First-principles data

## C, diffusion of C-site Ga via C vacancies, diamond-cubic, charge state -2, unpaired electrons: 1
RPA+ on r2SCAN's orbitals results
remark: r2SCAN's barrier changed by -0.39 eV from the smaller supercell to the larger, so it may not be converged in the cell's size; r2SCAN's gap at that k-point is only 0.31 eV in one structure, and the RPA is unsure at small gaps; r2SCAN's own value at that k-point differs by 0.51 eV from that with the cell's usual sampling, so the defect's levels disperse or its state differs; The program warned of lost_moment; this method missed its lab check
migration barrier (in all three dimensions): 8.41 eV

## Cu₂O, interstitial Ni (Niᵢ) diffusion, cuprite, charge state 0
DFT (r2SCAN) results
remark: At the highest saddle the closed shell isn't the lowest electronic state; this method missed its lab check
migration barrier (in all three dimensions): 0.54 eV